{"formula": "gas-phase reaction Si(NMe2)2(OH)2 → Si(NMe2)2(OH) + OH", "xc": "ωB97M-V//PBE0-D3(BJ)", "remark": "not checked against measurements", "BDE at 298 K [kJ/mol]": 568.0, "ΔG_r at 298 K and 1 bar [kJ/mol]": 519, "ΔG_r at 500 K and 1 bar [kJ/mol]": 484, "ΔG_r at 700 K and 1 bar [kJ/mol]": 450}
{"formula": "rutile TiO2 supercell (8 formula units) with 1 Zr substituting for Ti", "case": "stress-free, space group C2/m, the ideal rutile cell's axes a ≤ b", "xc": "LDA", "remark": "not checked against measurements", "a [angstrom]": 4.589, "unit-cell dimension b [angstrom]": 4.589, "length of lattice vector c [angstrom]": 2.960, "V_f.u. [Å^3]": 31.17, "largest cell-angle deviation Δθ_max from 90° [degrees]": 0.5}
{"formula": "polar orthorhombic (Pca21) HfO2 with Ce on 6.25% of the cation sites", "case": "stress-free, one quasi-random Hf30Ce2O64 cell, single domain, axis 1 the long one and 3 along the polarization as counted from fluorite", "xc": "r2SCAN+rVV10", "remark": "not checked against measurements", "elastic tensor component C44 [GPa]": 96, "elastic tensor component C55 [GPa]": 94, "elastic tensor component C66 [GPa]": 134}
{"formula": "gaseous MnOCl", "case": "name: chlorooxomanganese", "xc": "ωB97M-V without VV10//ωB97X-D3(BJ)", "remark": "not checked against measurements; spin-contaminated", "electronic contribution to the mean static polarizability [Å^3]": 6.79}